Calculated properties

compound & space group & case & method & remark & result \\
\hline
hexagonal boron nitride & - & complex formed by a Mg-on-B substitution and H at an interstitial site (Mg(B)–H(i)), at the measured lattice, charge -1, spin 1/2, about Cs symmetry, nucleus: Mg with 4 N at 1.95 to 2.25 Å and 1 H at 2.07 Å, part of the defect, 2.36 Å from the atom with the most spin & PBEsol on HSE06 geometries & this charge is never the stable one & ²⁵Mg nuclear quadrupole coupling constant 15.8 MHz; net unpaired spin inside the atomic Voronoi polyhedron 0.166 electrons \\
bare, unpassivated (001) surface of the monoclinic polymorph of HfO2 & - & Cl atom (in Cl4Si2; bonded to Si; one of 4 alike) of reacted Si2Cl6 (split into Cl4Si2 (on O) and 2 × Cl (on Hf)), adsorbed at an areal density of 0.95/nm² & r2SCAN on r2SCAN+rVV10 geometries & the surface is metastable, as it has a lower form; other products may be lower & net Bader charge of the chlorine atom in the ground state -0.74 e; Cl Bader charge (core-hole state, incl. hole charge) 0.03 e; number of electrons gained by the adsorbate on core-hole formation from Bader analysis, which overestimates the charge transfer 0.18; range of initial-state Cl 2p3/2 core-level shifts among like atoms (max − min) 0.34 eV \\
beta-silicon nitride & - & Rh at an interstitial site (Rh(i)), charge -2, spin 1/2, about C3h symmetry, nucleus: N with 3 Si at 1.73 to 1.78 Å and 1 Rh at 2.55 Å, 2.55 Å from the atom with the most spin, mean of 3 alike & r2SCAN on HSE06 geometries & this charge is never the stable one & CQ(¹⁴N) -1.65 MHz; net unpaired spin inside the atomic Voronoi polyhedron 0.056 electrons \\
gallium vacancy near the heterointerface of pseudomorphic Al0.25Ga0.75N grown on GaN(0001) & - & in GaN, 1.6 Å from interface 2 (GaN (000-1), N face, against Al0.25Ga0.75N), 4 N neighbours & TASK & one site in one model; a broken-symmetry spin state; the same calculation in HSE06 missed its lab check & U_eff (q = 0) 0.81 eV \\
rhombohedral LaAlO3 & R-3c & Sb on Al's site, net spin 1 μB at charge +1 and 0 μB at charge 0 & HISS & one charge is never the lowest (negative U); such values missed their lab check & optical ionization energy (vertical) for electron detrapping from charge 0 3.31 eV; vertical emission energy for radiative capture of a hole by the defect in charge state 0 2.85 eV \\
amorphous In-Ga-Zn-O (In:Ga:Zn = 1:4:1) & - & Ga atom (bonded to 3 O and 1 H; to 4 O without the defect; 1.48 Å from the defect) at an O vacancy holding one H (charge -1; as H on metal; the missing O was bonded to 2 Ga and 1 Zn; nearest metals Ga at 1.5 Å, Ga at 1.5 Å, Zn at 2.1 Å, Zn at 3.5 Å and Zn at 3.6 Å) & HSE06 on r2SCAN geometries & such values missed their lab check; a learned potential made the glass; metals trap two of the electrons, and in HSE06 such forms are almost never as stable as charge +1 & NQCC C_Q for Ga-71 9.0 MHz \\
vanadium disilicide & P6222, #180 & bound F–vacancy pair, with the vacancy on the Si site, & PBEsol on rescaled r2SCAN geometries & not checked against measurements & log₁₀ cv for 50% F trapping at 100 °C (cv in vacancies per host atom) -42.8; log₁₀ cv for 50% F trapping at 400 °C (cv in vacancies per host atom) -24.0; log₁₀ cv for 50% F trapping at 800 °C (cv in vacancies per host atom) -15.3 \\
amorphous In-Ga-Zn-O (In:Ga:Zn = 3:2:1) & - & O atom (bonded to 1 In and 2 Ga; to 1 In and 3 Ga without the defect; 3.15 Å from the defect) at interstitial H (charge +1; as a hydroxyl; nearest metals Zn at 2.4 Å, In at 2.6 Å, Zn at 2.8 Å, Ga at 3.2 Å and Ga at 3.4 Å) & HSE06 on r2SCAN geometries & such values missed their lab check; a learned potential made the glass & electric quadrupole coupling constant C_Q of the O-17 nucleus 4.17 MHz \\
amorphous In-Ga-Zn oxide (In:Ga:Zn = 2:1:2) & - & O atom (bonded to 2 In and 1 Zn; 2.76 Å from the defect) at an O vacancy holding two H (charge +2; as one H on metal and a hydroxyl; the missing O was bonded to 1 In, 1 Ga and 1 Zn; nearest metals Ga at 1.7 Å, In at 2.3 Å, Zn at 2.4 Å, In at 3.3 Å and Zn at 3.4 Å) & r2SCAN & such values missed their lab check; a learned potential made the glass & electric quadrupole coupling constant C_Q of the O-17 nucleus 5.25 MHz; quadrupolar asymmetry parameter ηQ 0.62 \\
ordered GeSe0.75S0.25 & P-1, #2 & Au-on-Ge substitution (AuGe), ordered alloy, Wyckoff position 2i with 1 S and 2 Se neighbors at an average distance of 2.53 Å & HSE06 & a further charge may be stable & most positive stable charge 0.00 e \\
amorphous InZnO_x (In/Zn = 1/3) & - & O atom (neighbours Zn at 1.90 Å (which has 4 O), Zn at 2.01 Å (4 O), Zn at 2.02 Å (4 O), In at 2.08 Å (5 O); 2.39 Å from the defect) at an O vacancy (charge +2; the missing O was bonded to 2 In and 2 Zn; nearest metals Zn at 2.1 Å, Zn at 2.5 Å, In at 2.5 Å, Zn at 2.9 Å and In at 2.9 Å) & LAK with a full core hole on r2SCAN geometries & such values missed their lab check; a learned potential made the glass; includes a lasting rearrangement of the glass & O K-edge XAS onset shift vs. the same atom in the defect-free structure -0.19 eV; shift of the intensity-weighted mean energy of the O K-edge absorption vs. the same atom with the defect absent 0.20 eV \\
clean c-TaN(100) with a distorted structure & - & I atom (bonded to 2 Ta of the surface) of reacted HI (split into I (on Ta) and H (on Ta)), adsorbed at an areal density of 0.65/nm² & r2SCAN ΔSCF on r2SCAN+rVV10 geometries & its lab check passed, but had no case like this; the thin slab distorts; the surface is metastable, as it has a lower form; the slab is probably too thin, so it may be 0.4 eV off; other products may be lower & I 3d5/2 core-level binding energy (CLBE, Fermi-level reference, aligned to one measured peak) 619.81 eV \\
hydroxylated anatase TiO2(001), with 4.7 terminal OH per nm² & - & Cl atom (bonded to Mo, and to Ti of the surface) of intact adsorbed MoO2Cl2, coverage 0.78 per nm² & PBEsol ΔSCF on r2SCAN+rVV10 geometries & not checked against measurements; the real surface's full reconstruction is left out & Cl 2p3/2 core-level shift (CLS) from the line of Cl bound to Mo in gas-phase MoO2Cl2 -1.97 eV \\
Mo(110) + 0.5 ML O (3-fold hollow, 2×1) & - & one impact of a neutral 50 eV Ar atom, θ = 0°, aim point 0.1 Å from the topmost Mo atom, impact parameters 1.77 Å to O at 1.1 Å above the top and 1.78 Å to O at 1.1 Å above the top, T = 0 K, depth positive below the host's topmost atom and negative above & r2SCAN molecular dynamics & one trajectory, not a mean & slab KE at t = 116 fs 9.51 eV; slab KE at t = 447.6 fs 7.37 eV \\
hydroxylated α-Al2O3(0001) (15.3 bridging OH/nm²) & - & band of the C-C stretch of CH bonded to two C (mixed with the bend of CH bonded to two C; the highest in wavenumber of 3 such; 2 modes per cell) at the reacting site after the step O-H* + SiPh(OMe)3 → O-SiPh(OMe)2* + MeOH, 1.4 nm² supercell & PBEsol & not checked against measurements; the product may have lower forms & infrared band strength per cell for out-of-plane polarisation 0.3 km/mol \\
near-interfacial O-DB (backed by 2 Hf, H added) in the amorphous HfO2/1L-MoS2 stack & - & 1.5 Å into the a-HfO2 from interface 2 & HSE06+D3(BJ) & one site in one model; a lower structure may be missing; not checked against measurements & Eb(H) at constant q = 0 (vs. free H atom, Eb > 0 means bound) 5.10 eV; binding energy (positive if bound) relative to a free H atom, Fermi level at the VBM of monolayer MoS2 4.51 eV; binding energy (positive if bound) relative to a free H atom, Fermi level at mid-gap of monolayer MoS2 4.53 eV; ΔEb (positive if bound) vs. a free H atom, EF = Ec of monolayer MoS2 3.47 eV \\
individual manganese atom adsorbed on the (100) surface of copper under an equibiaxial compressive strain of 3% & - & - & transition-state theory on PBEsol with r2SCAN+rVV10's prefactor & not checked against measurements & site-to-site jump frequency per path along the easiest direction at 25 °C 65000 s⁻¹; site-to-site jump frequency per path along the easiest direction at 100 °C 2.3e+06 s⁻¹; site-to-site jump frequency per path along the easiest direction at 250 °C 1.3e+08 s⁻¹; site-to-site jump frequency per path along the easiest direction at 400 °C 1.3e+09 s⁻¹ \\
amorphous InGaZnO4 surface at a coverage of 6.9 OH per nm² & - & surface O atom (bonded to In and Zn, and to B of the adsorbate; 0.5 Å below the adsorbate-free surface's top heavy atom) beside the adsorbed product of the step O-H* + O-BCl2* → (O)2BCl* + HCl (earlier: BCl3 binds at O-H and loses Cl as HCl), adsorbed at an areal density of 0.86/nm² & r2SCAN ΔSCF on r2SCAN+rVV10 geometries & its lab check passed, but had no case like this; one small patch, and a learned potential made the glass; the surface is metastable, as it has a lower form; the product may have lower forms & O 1s binding energy (referenced to the vacuum level of the adsorbate-free surface, calibrated to one measured line) 535.61 eV; O 1s core-level shift with respect to the substrate line 1.06 eV; O 1s XPS shift due to initial-state effects, measured from the substrate's own peak 0.19 eV; screening component of the substrate-referenced oxygen 1s binding-energy shift 0.87 eV \\
B at a subsurface interstitial site of Si-terminated tetragonal WSi2(112) & - & 1.2 B atoms/nm², lowest-energy site within 2.15 Å below the surface & RPBE on rescaled rev-vdW-DF2 geometries & the same calculation in rev-vdW-DF2 missed its lab check on pure metals & energy change on absorbing one boron atom from BH3 gas, leaving 3/2 H2 in the gas phase (negative if energy is released) -0.16 eV \\
NH2NH on CH3-precovered Ru(0001) (5.9 CH3/nm²) & - & 1.02 nm² surface supercell & r2SCAN+rVV10//rev-vdW-DF2 & the same calculation in rev-vdW-DF2 missed its lab check on clean surfaces & energy of formation from NH3(g) and H2(g) 0.70 eV; change in adsorbate binding energy from the clean surface (positive = weakened, negative = strengthened) 0.65 eV \\
amorphous In-Ga oxide (In:Ga = 2:1) & - & O atom (neighbours Ga at 1.85 Å (which has 4 O), In at 2.22 Å (6 O), In at 2.33 Å (6 O), In at 2.38 Å (6 O)), defect-free, quenched sample 7 & HSE06 ΔSCF on r2SCAN geometries & not checked against measurements; a learned potential made the glass & EB(O 1s) − ⟨EB(O 1s, defect-free film)⟩ 0.56 eV \\
hydroxylated α-cristobalite SiO2(101) (4.9 OH/nm², single silanols) & - & etch step (*O)SiCl3 + HF(g) → *OH + SiCl3F(g) (HF breaking the last Si-O back bond; once the site has reacted with 2 HCl), 1.63 nm² supercell & r2SCAN+rVV10 & this method missed its lab check on barriers & activation energy Ea with respect to the adsorbed reactant state 1.61 eV; barrier height relative to the separated reactants 0.90 eV; reverse activation energy relative to the adsorbed products 1.27 eV \\
diamond cubic Si & Fd-3m & S on Si's site next to interstitial N, in its lowest form at each charge & DD-r2SCAN & - & defect relaxation volume for q = 0 9.8 Å3; (dE_f/dε_∥)_min over orientations, (001) biaxial strain, tension positive, q = 0 -118 meV/%; biaxial strain coefficient of the defect formation energy ((001) plane, tensile positive), highest value over all orientations, charge state 0 8 meV/%; strain derivative of the defect formation energy for uniaxial stress along [110] (tensile strain positive), charge state 0, minimum over defect orientations -112 meV/%; dE_f/dε for uniaxial stress ∥ [110] (ε > 0 in tension, q = 0, max. over orientations) 16 meV/% \\
the reaction CoH(PF3)4* → Co(PF3)4* + H* on Co/Si-terminated CoSi(100) precovered with 2.6 N(CH3)2 per nm² & - & 1.56 nm² cell & r2SCAN+rVV10//rev-vdW-DF2 & the same calculation in rev-vdW-DF2 missed its lab check on clean surfaces' barriers; the slab's lower magnetic state isn't used; the clean surface's value is doubtful & change in transition-state energy from the clean surface, with both energies relative to the gas 0.31 eV \\
thermal-mode ALD of MoSi2, step 1 MoO2Br2, step 2 Si2H6, on the Si-terminated tetragonal MoSi2(112) growth surface & - & doses: 10 Pa for 2 s then 100 Pa for 10 s, with 5 s purges & a mean-field microkinetic model on optB88-vdW//rev-vdW-DF2 (worse than guessing on published processes) & this model missed its lab check; some by-products' volatility is assumed; saturation is unsure, as dense layers rebuild the surface; no growth of MoSi2, with solid SiO2 favoured; that may be false, as this functional puts deposition too far uphill & net growth per cycle (GPC) of Mo at 100 °C 0.00 atoms/nm²; net growth per cycle (GPC) of Si at 100 °C 0.025 atoms/nm² \\
CH3CHCH2* → CH3CCH2* + H*, Al/Cu-terminated η2-CuAl(001), axes b < c < a & - & - & optB88-vdW//rev-vdW-DF2 & not checked against measurements & reaction energy at infinite separation of the adsorbed species 0.68 eV \\
amorphous HfO2 on amorphous SiO2 & - & added F atom (bonded to 2 Hf at 2.07 to 2.24 Å with an angle of 139°; 0.3 Å into the amorphous SiO2 from the interface) at an O vacancy with added 2 F (charge 0; 0.8 Å into the amorphous HfO2 from the interface) in a stack & r2SCAN ΔSCF on HSE06 geometries & atoms' shifts narrowly missed their lab check; one small model of the interface; includes a wider rearrangement of the stack & F 1s core-level binding energy referenced to the a-HfO2 VBM (calibrated against one experimental line) 682.86 eV \\
HF2⁻-mediated Si–Ge bond breaking with NH4⁺ participation in the SiGe model compound SiH(GeH3)(OH)-GeH3 in water & - & associative mechanism, 3 additional explicit waters, preformed etchant complex at 1 mol/L & ωB97M-V/C-PCM//B3LYP-D4 & this method missed its lab check; ωB97M-V's barriers for Ge and SiGe are far above those from measured etch rates & Gibbs energy of activation at 25 °C taken as the largest increase from the reactants or any preceding minimum 67.4 kJ/mol; common logarithm of the transition-state theory (TST) rate per bond per second with 1 molar pre-associated etchant at 25 °C 1.0 \\
m-zirconia & - & complex formed by a Cl-on-O substitution and a Nb-on-Zr substitution (ClO–NbZr), -2 charge state, on the oxygen site with 3 zirconium neighbors between 2.05 and 2.16 Å & r2SCAN & such values missed their lab check & O 1s EB(defective) − EB(pristine) in the initial-state picture for an atom 3.4 Å from the defect centre -0.54 eV; O 1s EB(defective) − EB(pristine) in the initial-state picture for an atom 3.6 Å from the defect centre -0.12 eV; O 1s EB(defective) − EB(pristine) in the initial-state picture for an atom 3.7 Å from the defect centre -0.38 eV; O 1s EB(defective) − EB(pristine) in the initial-state picture for an atom 3.8 Å from the defect centre -0.09 eV; O 1s EB(defective) − EB(pristine) in the initial-state picture for an atom 4.5 Å from the defect centre -0.55 eV; O 1s EB(defective) − EB(pristine) in the initial-state picture for an atom 4.7 Å from the defect centre -0.48 eV \\
gallium nitride & - & complex formed by an Al-on-Ga substitution and a Be-on-Ga substitution (AlGa–BeGa), charge 0, spin 1/2, about Cs symmetry, nucleus: Ga with 4 N at 1.94 to 1.95 Å, 4.36 Å from the atom with the most spin, mean of 2 alike & HSE06 & - & ⁶⁹Ga quadrupole coupling constant 2.08 MHz; electric field gradient asymmetry parameter 0.62; net unpaired spin inside the atomic Voronoi polyhedron 0.001 electrons; d contribution to the site's PAW-sphere spin magnetisation 0.001 electrons \\
amorphous GaZnO_x (Ga/Zn = 5/1) & - & Ga atom (with a share of the trapped electrons; neighbours O at 1.89, 1.93 and 1.96 Å; H at 2.13 Å; nearest metal Ga at 2.51 Å; 1.59 Å from the defect) at an O vacancy holding one H (charge -1; as H on metal; the missing O was bonded to 3 Ga; nearest metals Ga at 1.6 Å, Ga at 2.1 Å, Ga at 2.2 Å, Zn at 3.2 Å and Ga at 3.6 Å) & LAK on r2SCAN geometries & such values missed their lab check; a learned potential made the glass; metals trap two of the electrons & NQCC C_Q for Ga-71 -21.8 MHz; quadrupolar asymmetry parameter ηQ 0.68 \\
NH3 adsorbed on Ir(111) with an O precoverage of 9.7 nm⁻² & - & 1.03 nm² surface supercell & optB88-vdW//rev-vdW-DF2 & the same calculation in rev-vdW-DF2 missed its lab check on clean surfaces; the layer rearranges into a higher form than its reference, and a lower one may exist; the search may have missed a lower arrangement of the layer & E_ads (negative if bound) -1.17 eV; change in adsorbate binding energy from the clean surface (positive = weakened, negative = strengthened) 0.10 eV \\